LAK on r2SCAN geometries gives SiGe (F-43m) with Tl replacing 3.12% of the Si atoms (7.3×10²⁰ cm⁻³) (ordered alloy, periodically repeated neutral dopants, lattice constants fixed at the undoped r2SCAN values, no SOC) (remark: not checked against measurements) a spectral weight kept by the unfolded band (at the Fermi surface) of 65 %, a share of the band on Tl (at the Fermi surface) of 10 % and a share of the band on the replaced atom before doping (at the Fermi surface) of 1.3 %.